{"compound": "RbMg4As2P(001)", "space_group": "P4/mmm, tetragonal", "method": "r2SCAN+rVV10", "surface energy γ [J/m2]": 0.3}
{"compound": "FeCo3Al2", "space_group": "P4/mmm", "system": "(110) surface", "method": "r2SCAN+rVV10", "work function [eV]": 5.0}
{"compound": "BeRh2O4", "space_group": "Pnma, orthorhombic", "method": "DFT-HSE06", "calculated smallest direct gap [eV]": 2.90}
{"compound": "TlSbO3", "space_group": "R-3", "method": "DFT-HSE06", "calculated smallest direct gap [eV]": 3.39, "calculated band gap with SOC [eV]": 3.21}
{"compound": "BiMgO3", "space_group": "P21/c", "method": "DFT-r2SCAN", "net magnetic moment μ [μB per atom]": 0.0}
{"compound": "double perovskite barium indium tantalate", "system": "temperature: 300", "method": "DFT-r2SCAN", "κ_L along c at 300 K (r2SCAN-BTE) [W m-1 K-1]": 6.59}
{"compound": "Zr3HgO(211)", "space_group": "Pm-3m, cubic", "method": "r2SCAN+rVV10", "surface energy γ [J/m2]": 1.8}
{"compound": "Be2SnGeP4", "space_group": "I-4, tetragonal", "method": "DD-RSH-CAM with spin-orbit coupling", "calculated bandgap [eV]": 1.7}
{"compound": "Ba3CeSe7", "space_group": "Imm2, orthorhombic", "method": "phonons at Γ and the response to a field (r2SCAN+rVV10)", "AMSET input static dielectric constant ε_0": 14.3, "effective polar optical phonon energy [meV]": 20}
{"compound": "bismuth oxysulfide (Bi2O2S)", "space_group": "Pnnm, orthorhombic", "method": "DFT-r2SCAN", "net magnetic moment μ [μB per atom]": 0.0}
{"compound": "antipolar orthorhombic zirconia", "method": "HSE06+D3", "maximum phonon frequency ω_max at Γ (HSE06, no NAC) [cm⁻¹]": 816, "dS/dΩ of the strongest Raman line with ω > 50 cm⁻¹ (HSE06) [10⁻⁹ per cm and steradian]": 77.1, "strongest-peak-to-total Raman area ratio A_peak/A_total (HSE06) [%]": 12, "total Raman dS/dΩ (HSE06, non-LO modes with ω > 50 cm⁻¹) [10⁻⁹ per cm and steradian]": 652.4, "experiment": "ZrO2 (monoclinic, P21/c): highest zone-centre phonon = 757 cm⁻¹ (highest Raman-active mode, Raman spectroscopy)"}
{"compound": "Pb2Mn2CrO9", "space_group": "P-1, triclinic", "method": "r2SCAN+U", "ΔE_f [eV/atom]": -1.7}
{"compound": "OsGa3", "space_group": "P42/mnm", "method": "DFT-HSE06", "calculated smallest direct gap [eV]": 1.47}
{"compound": "SrMgCl4", "space_group": "I4_1/a, tetragonal", "method": "r2SCAN+rVV10", "mean atomic volume [Å³/atom]": 26}
{"compound": "Ga2SiO5", "space_group": "Pnnm, orthorhombic", "method": "DFT-HSE06", "ΔE_f [eV/atom]": -2.3}
{"compound": "InSbSe3", "space_group": "P21/m", "method": "r2SCAN+rVV10", "net magnetic moment μ [μB per atom]": 0.0}